First-principles data

At the hybrid DFT (HSE06) level, monoclinic NaGaGeS$_{4}$ (space group P2$_{1}$/c) shows a theoretical energy band gap of 3.67 eV.

According to DFT (r2SCAN), triclinic PrBi$_{7}$Sn$_{6}$O$_{24}$ (space group P1) has a formation energy from the elements of -1.68 eV/atom.

According to DFT (r2SCAN), the (105) surface plane of orthorhombic ScZr$_{2}$N$_{3}$ (space group Immm) has a surface formation energy of 1.97 J m-2.

According to DFT (r2SCAN), hexagonal Sc$_{6}$RuTe$_{2}$ (space group P$\bar{6}$2m) has a net spin moment of 0.00 μB/atom.

According to optB86b-vdW, triclinic YPSe$_{4}$ (space group P$\bar{1}$) has a volume per atom of 26.6 Å^3/atom.

According to r2SCAN+rVV10, the (010) surface plane of triclinic Fe$_{3}$Al$_{2}$Si$_{3}$ (space group P$\bar{1}$) (no spin) has a surface formation energy of 2.24 J m-2.

According to DFT (r2SCAN), tetragonal Pt$_{4}$Zn$_{3}$Ga (space group I4/mmm) has a shear elastic modulus of 74 GPa and a modulus of elasticity of 197 GPa.

At the RPBE level, the (331) surface plane of orthorhombic Ca$_{2}$Ga$_{3}$ (space group Fdd2) shows an energy of hydrogen adsorption with the revised Perdew–Burke–Ernzerhof (RPBE) functional of -0.56 eV.

According to DFT (r2SCAN), CsCu3O2 (space group P-3m1) has a shear elastic modulus of 10 GPa and a modulus of elasticity of 26 GPa.

According to DFT (r2SCAN), AlTi4N3 (space group P63/mmc) (species: N2) has a decomposition energy per N$_{2}$ released of 7.04 eV per molecule and a first-stage gravimetric N$_{2}$ release capacity of 2.2 %.

According to DFT (r2SCAN), the (10$\bar{1}$) surface plane of monoclinic Ho$_{3}$CO$_{2}$ (space group C2/c) has a WF of 2.27 eV.

At the HSEsol level, pyrochlore yttrium dititanate shows a net spin moment of 0.00 μB/atom.

According to DFT (r2SCAN), tetragonal Mg$_{2}$Ir$_{5}$SiB$_{2}$ (space group P4/mbm) has a calculated density of 13.97 g/cm3, an energy above the lowest-energy combination of other phases of -87 meV atom⁻¹, a cohesion energy of 6.24 eV/atom and a density of states at the Fermi level of 0.12 per eV per atom.

At the spin-polarised G₀W₀@r2SCAN (with r2SCAN+U's spin-orbit coupling added) level, rhombohedral AlVO$_{3}$ (space group R$\bar{3}$) (start: r²SCAN) shows a r2SCAN+G0W0 band gap with SOC of 2.04 eV, a CBM spin splitting (G0W0+SOC, r²SCAN starting point) of 0.00 eV and a position of the lowest empty d state relative to the CBM from r²SCAN-based G₀W₀ with spin-orbit coupling of 0.00 eV.

At the r2SCAN+rVV10 level, the (110) surface plane of tetragonal LiCd$_{2}$GaS$_{4}$ (space group I$\bar{4}$2m) shows a surface formation energy of 0.64 J m-2.

At the DFT (r2SCAN) level, the (331) surface plane of cubic Mn$_{2}$FeSi (space group F$\bar{4}$3m) shows a surface formation energy of 2.21 J m-2.